Calculated properties

Hf5Si3 (P63/mcm) | DFT-r2SCAN | energy of formation -0.79 eV/atom; vs lab value: formation enthalpy -559 kJ/mol, or -0.724 eV/atom (298 K)
MnP-type PdGe (Pnma) | revTPSS | energy of formation -0.51 eV/atom
Tb2NiRh2 intermetallic (Cmce), (010)-oriented surface, spin-unpolarized | DFT-r2SCAN | surface energy 1.62 J/m2
Fe4Co3 intermetallic (R-3m), (11-20)-oriented surface | RPBE | adsorption energy of O by RPBE -0.522 eV
Mg3NF3 (Pm-3m) | DFT-HSE06 | calculated band gap 5.33 eV
CaTiAs2 (R-3m), (10-14) surface | RPBE | adsorption energy of Cl by RPBE -0.911 eV
Y3CoO6 (yttrium cobalt oxide) (Cmc2_1) | r²SCAN+rVV10, without spin-orbit coupling, averaged at 300 K, over all directions | mean hole mass 31.23 mₑ
VS3 (vanadium sulfide) (P2_1/m) | r²SCAN+rVV10 | calculated band gap 0.46 eV
FeN (iron nitride) (F-43m) | DFT-r2SCAN | energy of formation -0.16 eV/atom
Ti3Ni4Ga2 intermetallic (R-3m), (0001)-oriented surface, slab: large | DFT-r2SCAN | adsorption energy of F by r2SCAN -2.503 eV
B1 ScSe | DFT-PBEsol | bulk modulus 92 GPa
Cu24Ta7PSe32 (P-43m) | r²SCANh | calculated band gap with spin-orbit coupling 1.93 eV | density 5.95 g/cm³ | energy above competing phases 18 meV/atom